## Lu2O3 (Ia-3)
revPBE+D3 results
computed energy gap: 3.74 eV
lab value: band gap = 5.5 eV

## hexagonal barium manganite (No. 186)
HSEsol results
computed energy gap: 3.99 eV

## monoclinic AsSeI (No. 14), at the r2SCAN+rVV10 geometry
HSE06 results
computed energy gap: 2.04 eV

## M-type hexaferrite PbFe12O19, using the r2SCAN+U-optimized structure
PBEsol+DMFT at 600 K, paramagnetic results
computed energy gap: 3.60 eV
lab value: band gap = 2.3 eV (n-type electrode)